Calculated properties

- the reaction CH3NCH* + O* → CH3NC* + OH* on Ru(0001): optB88-vdW//rev-vdW-DF2 (remark: not checked against measurements) reaction energy relative to isolated adsorbed species, without coadsorbate interactions 0.80 eV
- monoclinic HfO2 [P2_1/c], Co(i) center, total spin moment of 1 μB in the +2 charge state and 2 μB in the +1 charge state: HSE06 (remark: a lower electronic state was found; the host also self-traps holes; such energies were too low in their lab check) vertical emission energy for radiative capture of a hole by the defect in charge state +1 1.73 eV, E_abs for hole photoemission to the valence band from q = +2 (vertical) 4.37 eV
- am-InGaZnO4, O atom (bonded to 2 Ga and 1 Zn; to 1 In and 2 Ga without the defect; 2.56 Å from the defect) at an O vacancy holding two H (charge 0; as two H on metals; the missing O was bonded to 2 In and 1 Ga; nearest metals In at 2.0 Å, Ga at 2.0 Å, In at 2.9 Å, Ga at 3.6 Å and Ga at 3.9 Å): HSE06 on r2SCAN geometries (remark: such values missed their lab check; a learned potential made the glass; includes a lasting rearrangement of the glass) oxygen-17 quadrupolar coupling C_Q 5.67 MHz
- 3C-SiC [F-43m], F(C) center, defect charge +3, concentration 1e20 cm⁻³, carrier-phonon scattering not included: HSE06 (partly with r2SCAN force constants) + T-matrix and Boltzmann transport (remark: the same calculation in r2SCAN missed its lab check on dopants that give free carriers; the defect's scattering is probably a little low; rough, as a distortion around the defect is nearly unstable) lattice thermal conductivity at 300 K with defect scattering from force-constant changes only 230 W/mK
- gaseous HfCl3(NH2), name: amidotrichlorohafnium: binary-encounter-Bethe (BEB) theory on Hartree-Fock orbitals with an ωB97M-V threshold (remark: not checked against measurements; Hartree-Fock's electronic state may differ from DFT's) total ionization cross section at an incident electron energy of 12 eV 0.171 Å², total ionization cross section at an incident electron energy of 15 eV 1.54 Å², total ionization cross section at an incident electron energy of 20 eV 5.31 Å², total ionization cross section at an incident electron energy of 30 eV 10.2 Å², total ionization cross section at an incident electron energy of 50 eV 14.1 Å², total ionization cross section at an incident electron energy of 70 eV 15.0 Å²
- single Zr atom on freestanding monolayer 1H-MoS2 with an O_S substitutional defect in the upper face, adsorbed state reached from the upper face, periodic substrate layer of 81 atoms: HSE06+rVV10 on r2SCAN+rVV10 geometries HOMO energy referenced to vacuum at the atom-bearing face -4.56 eV, LUMO energy referenced to vacuum at the atom-bearing face -3.82 eV
- a free-standing (001) film of 6 cation layers cut from β (C2/m) Ga2O3, indexed on a 12.2 × 3.0 × 5.8 Å cell, 2×1 cell, with 2 HF taken up on each face per 37 Å² cell: r2SCAN+rVV10 (remark: not checked against measurements) cation interlayer relaxation Δd_1,2 vs. bulk (counted from the surface inward, top and bottom averaged) -0.3 %, cation interlayer relaxation Δd_2,3 vs. bulk (counted from the surface inward, top and bottom averaged) -0.1 %, cation interlayer relaxation Δd_3,4 vs. bulk (counted from the surface inward, top and bottom averaged) -0.1 %
- the gas-phase oxidative addition Rh(acac)(CO) + HI → RhH(acac)I(CO), acac: acetylacetonate: ωB97X-D3(BJ) r_I–H (broken bond, product geometry) 2.89 Å, product Mayer bond order for the broken iodine–hydrogen bond 0.03, d(Rh–I) of the new bond in the product 2.57 Å, Rh-I Mayer BO (bond formed, product) 1.01, d(Rh–H) of the new bond in the product 1.49 Å, Rh-H Mayer BO (bond formed, product) 0.95
- the gas-phase ion-pair formation e⁻ + BMeI → BMe⁺ + I⁻ + e⁻: B2GP-PLYP-D3(BJ)//ωB97X-D3(BJ) (remark: not checked against measurements) Eth (thermochemical, 0 K) 8.23 eV
- gas-phase dissociative ionization e⁻ + Rh(Me-amd)(CO) → Rh(Me-amd)⁺ + CO + 2 e⁻, Me-amd: N,N'-dimethylacetamidinato: r2SCAN-D4//ωB97X-D3(BJ) (remark: not checked against measurements) Eth (thermochemical, 0 K) 8.90 eV
- LiNbO3-type LiTaO3, Ti(Li) center: DD-RSH-CAM nearest-neighbour Ti–O distance, charge state 0 2.10 Å, Δr(Ti) from the lattice site, q = 0 0.28 Å, nearest-neighbour Ti–O distance, charge state -1 2.09 Å, Δr(Ti) from the lattice site, q = -1 0.33 Å
- 5-layer stack of WSe2 in AbA BcB CbC AcA CaC stacking, stacking notation starts at the bottom, capitals mark anions: LDA (remark: not checked against measurements) lattice constant (fixed at the monolayer value) 3.252 Å, potential step (top vacuum minus bottom vacuum) -1.1 mV, out-of-plane dipole moment per unit area P_2D (positive upward) -0.010 pC/m
- sinoite (Si2N2O), Cu(Si) center, charge -1, spin 1, about C1 symmetry, nucleus: Cu with 1 O at 1.82 Å and 3 N at 1.87 to 1.91 Å, part of the defect and with the most spin: r2SCAN on HSE06 geometries (remark: transition-metal guests' couplings missed their lab check; much of the isotropic part may be the PAW potential's error; the orbital term is left out, and may be large) A_iso(⁶³Cu) -174 MHz
- the reaction TiI4(g) + 4 SiH2Cl2(g) → TiSi2(s) + 2 SiI2(g) + 8 HCl(g): RPBE//rev-vdW-DF2 (remark: this method missed its lab check, putting depositions too far uphill) ΔE_rxn (electronic) 8.44 eV, Gibbs reaction energy at 200 °C, all gases at 1 bar each 5.11 eV, Gibbs reaction energy at 300 °C, all gases at 1 bar each 4.46 eV, Gibbs reaction energy at 400 °C, all gases at 1 bar each 3.81 eV
- the gas-phase dissociation InMeF(dmp)⁻ (rearranged) → InMe(dmp)⁻ + F, dmp: 3-dimethylaminopropyl: ωB97M-V//ωB97X-D3(BJ) (remark: not checked against measurements; the ion is at best metastable; a dipole-bound anion wouldn't show in this basis) dissociation energy at 0 K 4.48 eV
- interstitial Al in amorphous HfSiO4, EF halfway between the valence and conduction band edges: PBEsol on r2SCAN geometries (remark: not checked against measurements; a learned potential made the glass) energetically favoured charge state 3 e
- amorphous Si3N4 with surface densities of 4.3 NH2 and 4.3 NH per nm², reaction N-H* + Ru(EtCp)2 → N-Ru(EtCp)* + EtCpH (Ru(EtCp)2 = bis(ethylcyclopentadienyl)ruthenium) at a full inhibitor layer of butanoic acid (bound by nPrCOOH + NH2* → C4H7O2* + NH3; 4.3 per nm²), less one molecule per cell,, surface cell area 1.16 nm², p = 10 Pa: transition-state theory on r2SCAN+rVV10 (remark: not checked against measurements; an unconfirmed saddle; its edge-sharing tetrahedra may be unusually reactive; one patch of a glass that a learned potential made; the separated products may be too high; the slab has a lower form; with estimated vibrations) base-10 logarithm of the per-site net rate in s⁻¹ at 150 °C, assuming no competing reactions -39.6, base-10 logarithm of the per-site net rate in s⁻¹ at 250 °C, assuming no competing reactions -32.3, base-10 logarithm of the per-site net rate in s⁻¹ at 350 °C, assuming no competing reactions -27.3
- bare W(110), bis(ethylbenzene)molybdenum adsorbed on a full inhibitor layer of 3-hexyne (bound by hexyne → C6H9* + ½ H2; 3.4 per nm²), 1.48 nm² cell: rev-vdW-DF2//r2SCAN+rVV10 (remark: not checked against measurements; a structure isn't fully relaxed) molecular adsorption energy (negative if bound) -0.76 eV
- pseudomorphically strained Pd thin film on an adsorbate-free cubic TaN(100) substrate: r2SCAN+rVV10 (remark: this method missed its lab check on wetting; this method wrongly makes the bulk metal magnetic; depends on the slab's thickness, as the crystal is unstable; includes a change of the substrate itself; a soft, vacancy-free slab, unlike the real crystal; the slab's layers can slide, which moves energies by 0.2 eV) formation energy per atom of monolayer 1 relative to the unstrained bulk metal (negative = wetting) 0.16 eV, first-monolayer wetting energy per unit area relative to the bulk metal (negative = wetting) 0.26 J/m²
- (101)-oriented alpha-cristobalite SiO2 with 4.9 Q3 Si-OH surface sites per nm², band of the antisymmetric C-H stretch of CH3 bonded to In (4 modes per cell) at the reacting site after the step O-H* + InMe3 → O-InMe2* + CH4, 1.6 nm² per periodic cell: rev-vdW-DF2 (remark: the product may have lower forms) bond length averaged over the stretching bonds 1.098 Å
- Mo(110), with half a layer of O in threefold hollows (2×1), surface Mo atom (bonded to O and 10 Mo, and to N of the adsorbate; 0.9 Å below the adsorbate-free surface's top heavy atom) beside intact adsorbed HfCp(NMe2)3, coverage 0.89 per nm²: r2SCAN+rVV10 (remark: at best metastable, as a reacted form is lower) molybdenum–oxygen bond length 2.18 Å, minimum Mo–Mo bond length 2.56 Å, longest Mo–Mo bond length 3.28 Å, distance from surface Mo to the bonded N atom of the adsorbate 2.32 Å
- CH3CHCH* dissociation to CH2CHCH* + H* on the RhAl(110) surface exposing both Al and Rh: optB88-vdW//rev-vdW-DF2 (remark: not checked against measurements) reaction energy relative to isolated adsorbed species, without coadsorbate interactions 0.32 eV
- acid-hydrolytic rupture of the Si–N linkage of Si(NHSiH3)(OH)2-NHSiH3 (a molecular model of silicon nitride) by H3O⁺ in aqueous media, associative pathway, 3 additional explicit waters, etchant concentration 1 mol/L: LC-ωPBE-D3(BJ)/SMD//B3LYP-D4 (remark: this method missed its lab check; in ωB97M-V/SMD it lies below a neighboring minimum, so is no barrier from that side) G(TS2) − G(separated reactants) for H transfer at 25 °C 31.8 kJ mol⁻¹, free energy of the third activated complex (H transfer) relative to the sum of the individual reactant free energies at 25 °C 41.6 kJ mol⁻¹
- individual C atom on the (111) surface of Al: PBEsol (remark: the same calculation in r2SCAN+rVV10 missed its lab check on barriers) lowest hopping diffusion barrier 0.597 eV
- dissociative attachment of a free electron to CH2F (gas phase, products CH2⁻ and F): ωB97M-V//ωB97X-D3(BJ) (remark: not checked against measurements) Eth (thermochemical, 0 K) 4.51 eV
- CaNi2Si2 [I4/mmm]: r2SCAN + SOC (remark: not checked against measurements) ballistic-limit conductance per cross-sectional area, current crossing the (001) plane 0.638 ×10¹⁵ S/m², ballistic-limit conductance per cross-sectional area, current crossing the (100) plane 0.824 ×10¹⁵ S/m², ballistic-limit conductance per cross-sectional area, current crossing the (110) plane 0.792 ×10¹⁵ S/m², ballistic-limit conductance per cross-sectional area, current crossing the (101) plane 0.823 ×10¹⁵ S/m², ballistic-limit conductance per cross-sectional area, current crossing the (111) plane 0.804 ×10¹⁵ S/m², orientation-averaged ballistic conductance per unit area 0.788 ×10¹⁵ S/m²
- wurtzite AlN:O with 6.25% anion-site substitution and 2.08% of cation sites vacant for charge compensation, (0001)-oriented film, -3% biaxial strain, Al47N45O3 supercell: r2SCAN+rVV10 (remark: not checked against measurements) low-frequency dielectric constant for E ⊥ c, clamped cell 7.19, static dielectric tensor component ε33 at fixed strain 8.61
- bixbyite In2O3 [Ia-3], S(O) center, charge +1, spin 1/2, about C1 symmetry, nucleus: In with 5 O at 2.09 to 2.22 Å and 1 S at 2.81 Å, 2.81 Å from the atom with the most spin: DD-PBE0 on HSE06 geometries (remark: this charge is never the stable one) CQ(¹¹⁵In) -129 MHz, spin-up minus spin-down electron count in the atom's Voronoi cell 0.018 electrons
- gaseous CFClI, name: chlorofluoroiodomethyl radical: PBE0-D3(BJ)//ωB97X-D3(BJ) AIE 7.93 eV
- a-MoO3 surface (4.1 OH nm⁻²) representing the native oxide of molybdenum, reaction O-[C6H11]* + MoCl5 → O-MoCl4* + [C6H11]Cl at a full inhibitor layer of 3-hexyne (bound by hexyne + H* → C6H11*; 2.7 per nm²), in-plane cell area 1.46 nm²: optB88-vdW//r2SCAN+rVV10 (remark: not checked against measurements; one patch of a glass that a learned potential made) ΔE, separated reactants → adsorbed products -0.59 eV, ΔE_rxn (separated reactants → separated products) 0.25 eV
- Nb-substituted InGaZnO4 (R3m, 11.1% of the Ga sublattice, 1.4×10²¹ cm⁻³), ordered uncharged dopants of point symmetry m, crystal with separate gallium and zinc layers, r2SCAN-optimized lattice of the undoped material, spin-orbit effects ignored: r2SCAN (remark: not checked against measurements; another form is close in energy, and other methods may prefer it) electron–dopant scattering potential (rms matrix element × cell volume) for states 0.73 Å⁻¹ apart and 1.51 eV from the band edge 52 eV Å³
- polar o-phase (Pca21) Hf0.5Zr0.5O2 (101) film with 12 layers of metal ions and vacuum on both sides, polarized along c, alternating planes of hafnium and zirconium, F⁻ attached to the positive face and fluorine substituted for oxygen on the negative face, 1 of each per 37 Å²: r2SCAN+rVV10 (remark: not checked against measurements) interplanar spacing of cation planes 1 and 2, indexed from the surface the polarization points toward 1.666 Å, interplanar spacing of cation planes 2 and 3, indexed from the surface the polarization points toward 1.827 Å, interplanar spacing of cation planes 3 and 4, indexed from the surface the polarization points toward 1.826 Å, interplanar spacing of cation planes 4 and 5, indexed from the surface the polarization points toward 1.813 Å, interplanar spacing of cation planes 5 and 6, indexed from the surface the polarization points toward 1.809 Å, interplanar spacing of cation planes 6 and 7, indexed from the surface the polarization points toward 1.818 Å